DFT results

According to DFT-PBE, a thin (110)-oriented layer of cobalt disilicide (~10 Å thick) has a WF of 4.71 eV. According to rev-vdW-DF2, a nanosheet of rhombohedral GeIn2Te4 (R3m) (2-layer stack) (remark: doubtful) has a WF of 5.31 eV.